Computed values

Ag3Cu5O4 (Cm), neutral v_{O} (next to 2 Cu), calculated in a cell of 24 atoms | PBEsol | max. displacement of host atoms 0.474 Å
delta′-dititanium nitride, neutral Ti_{i}, calculated in a cell of 30 atoms | PBEsol | max. displacement of host atoms 0.946 Å
Hf3ZrO8 (I-42m), neutral Hf_{i}, calculated in a cell of 24 atoms | PBEsol | max. displacement of host atoms 0.280 Å
cadmium(II) selenide (Cmc21), neutral Cd_{i}, -0.8% biaxial strain in the (11-20) plane, 32-atom supercell | PBEsol | max. displacement of host atoms 0.193 Å